DFT results

compound & symmetry & system & functional & result \\
\hline
SrAgBi & P6$_{3}$mc & - & PBEsol & lattice constant a 4.891 Å; lattice constant c 8.150 Å; density 7.955 g/cm³; mean distance to the nearest neighbour 3.018 Å; shortest distance between two atoms 2.888 Å \\
Zr$_{2}$V$_{3}$Ir & R$\bar{3}$m & Mo substituting for vanadium, 1 of 12 replaced & r²SCAN & lattice constant a 5.184 Å; lattice constant c 12.85 Å; mean distance from the doped site to its 6 nearest neighbours 2.618 Å; change in volume per atom 0.616 % \\
Y$_{3}$Pt$_{2}$AuZn$_{3}$ & P31m & Ni substituting for Pt, 1 of 6 replaced & r²SCAN & lattice constant a 7.294 Å; lattice constant c 3.831 Å; mean distance from the doped site to its 9 nearest neighbours 2.818 Å; change in volume per atom -0.885 % \\
NbPt$_{3}$ & I4/mmm & - & r²SCAN & lattice constant a 3.939 Å; lattice constant c 8.061 Å \\
AgCuCdSnSe$_{4}$ & I$\bar{4}$ & Cl substituting for Se, 1 of 20 replaced & r²SCAN & lattice constant a 5.888 Å; lattice constant c 12.17 Å; mean distance from the doped site to its 4 nearest neighbours 2.729 Å; change in volume per atom 0.553 % \\
2H-WSe2 & P63/mmc & Lu substituting for W, 1 in 8 & r2SCAN+D3(BJ) & lattice constant a 3.365 Å; lattice constant c 13.00 Å; mean distance from the doped site to its 6 nearest neighbours 2.667 Å; change in volume per atom 3.548 % \\
CoCuInBi & Pmc2$_{1}$ & - & PBEsol & lattice constant a 3.984 Å; lattice constant b 5.483 Å; lattice constant c 6.441 Å; density 10.54 g/cm³; mean distance to the nearest neighbour 2.591 Å; shortest distance between two atoms 2.514 Å \\
ordered Ga$_{0.4}$Al$_{0.6}$P$_{0.2}$As$_{0.8}$ & R3m & - & HSE06 & lattice constant a 3.989 Å; lattice constant c 48.83 Å; density 4.080 g/cm³; mean distance to the nearest neighbour 2.430 Å; shortest distance between two atoms 2.369 Å \\
Ge$_{2}$Si & C222$_{1}$ & - & r²SCAN & lattice constant a 8.275 Å; lattice constant b 8.305 Å; lattice constant c 6.969 Å \\
Zr$_{6}$Bi$_{2}$As & P31m & Sb substituting for Bi, 1 of 6 replaced & r²SCAN & lattice constant a 7.724 Å; lattice constant c 3.903 Å; mean distance from the doped site to its 9 nearest neighbours 3.021 Å; change in volume per atom -0.618 % \\
Pb$_{3}$Sn$_{2}$HgTe$_{6}$ & Pm & - & r²SCAN & lattice constant a 7.888 Å; lattice constant b 4.514 Å; lattice constant c 11.25 Å \\
Sc$_{2}$TiZnN & P2/m & - & r²SCAN & lattice constant a 4.136 Å; lattice constant b 4.356 Å; lattice constant c 4.356 Å \\